Calculated properties

When tetragonal BaSn₂PAs (space group P4mm) is calculated with PBEsol (remark: doubtful), the density of states within about 0.2 eV of the Fermi level is 0.426 states/eV per atom.

When LiPt2CuO6 (space group R32) is calculated with PBE+U, the density of states within about 0.2 eV of the Fermi level is 0.799 states/eV per atom and the largest spin moment on one atom is 0.000 μB.

We ran PBE on rhombohedral ZrTaC₂ (space group R3̄m) (+3.6% shear, axes [0001] and [11̄00]) and found that its density of states within about 0.2 eV of the Fermi level is 0.292 states/eV per atom, its mean Fermi velocity is 7.102 10⁵ m/s, its energy relative to the unstrained cell is 11.16 meV/atom and its shear stress is 8.188 GPa.

When tetragonal AgCo₂Ni (space group I4/mmm) is calculated with BLYP, the density of states within about 0.2 eV of the Fermi level is 1.339 states/eV per atom, the mean Fermi velocity is 2.541 10⁵ m/s, the spin polarisation near the Fermi level is -77.30 % and the largest spin moment on one atom is 1.703 μB.